Calculated properties

* H1 Se1 Y1 (space group P6̄m2): r2SCAN crystal density 5.61 g/cm³, energy relative to competing phases -89 meV/atom, atomisation energy per atom 4.66 eV/atom
* Co3 Cu1 Y3 (space group Cmcm): r2SCAN crystal density 6.42 g/cm³, energy relative to competing phases 44 meV/atom, atomisation energy per atom 4.46 eV/atom, density of states at the Fermi energy 0.33 per eV per atom
* pavonite (AgBi₃S₅): r2SCAN+rVV10 crystal density 6.76 g/cm³, energy relative to competing phases -2 meV/atom, atomisation energy per atom 3.31 eV/atom [measured: density 6.8 g/cm³ (pavonite, synthetic)]
* Se1 Si2 (space group Cmcm): r2SCAN+rVV10 crystal density 3.28 g/cm³, energy relative to competing phases 53 meV/atom, atomisation energy per atom 4.31 eV/atom
* Nb5 S8 (space group P312): r2SCAN+rVV10 crystal density 4.98 g/cm³, energy relative to competing phases 12 meV/atom, atomisation energy per atom 5.83 eV/atom, density of states at the Fermi energy 0.28 per eV per atom
* Pt2Ga (space group Pmma): r2SCAN crystal density 17.05 g/cm³, energy relative to competing phases -8 meV/atom, atomisation energy per atom 5.29 eV/atom, density of states at the Fermi energy 0.15 per eV per atom
* IrSb7Te16F48 (space group P1): r2SCAN+rVV10 crystal density 5.02 g/cm³, energy relative to competing phases 120 meV/atom, atomisation energy per atom 3.46 eV/atom
* L12 ScRh₃: r2SCAN+rVV10 crystal density 10.04 g/cm³, energy relative to competing phases -43 meV/atom, atomisation energy per atom 6.06 eV/atom, density of states at the Fermi energy 0.86 per eV per atom
* Be1 O3 Zn2 (space group Cmc2₁): r2SCAN+rVV10 crystal density 5.30 g/cm³, energy relative to competing phases 16 meV/atom, atomisation energy per atom 4.71 eV/atom
* Cu3 Sb4 Sm3 (space group I4̄3d): HSE06 crystal density 8.31 g/cm³, energy relative to competing phases -31 meV/atom
* Sb1 Sc3 Te2 (space group Immm): r2SCAN+rVV10 crystal density 5.61 g/cm³, energy relative to competing phases 43 meV/atom, atomisation energy per atom 4.65 eV/atom, density of states at the Fermi energy 0.62 per eV per atom
* monazite-type LaCrO₄: r2SCAN+rVV10 crystal density 5.21 g/cm³, energy relative to competing phases -2 meV/atom, atomisation energy per atom 6.09 eV/atom